Calculated properties

compound	symmetry	system	method	result
Rb2PdCuF6	Fm-3m	on the lattice of Rb2PdAgF6	PBEsol+SOC	theoretical E_gap 0.00 eV
Ti3AuAl2	P4/mmm	-	r2SCAN+SOC	heat of formation -0.46 eV per atom
Pt2CuAl3	P-3m1	-	rSCAN	V/N 14.0 Å3/atom
CsAlSi	P63/mmc	-	r2SCAN	heat of formation -0.07 eV per atom
Gd2In	P63/mmc	-	HSE06	total magnetic moment per atom 5.07 μB/atom
In2AlGaS6	P1	-	PBEsol	m_e* 0.23 m₀
ordered Mg0.5Hg0.5Te	Pmn21	-	LDA	direction-averaged hole mass m_h (harmonic mean) 0.404 m₀
Sr4AuGa	P4/mmm	-	PBEsol	V/N 35.0 Å3/atom
ZrTa3Nb4	P4/mmm	-	WC	electronic DOS in a window of about ±0.2 eV centered on the Fermi energy 1.586 states/eV per atom
SiSbTe3	P21/m	-	r2SCAN+rVV10	V/N 29.5 Å3/atom
GeH3Cl (chlorogermane)	Cmc21	at 1.5 GPa	rVV10	V/N 14.0 Å3/atom
Pb7Ge4Si	P3m1	on the lattice of Sn7Ge4Si	HSE06	electronic DOS in a window of about ±0.4 eV centered on the Fermi energy 0.161 states/eV per atom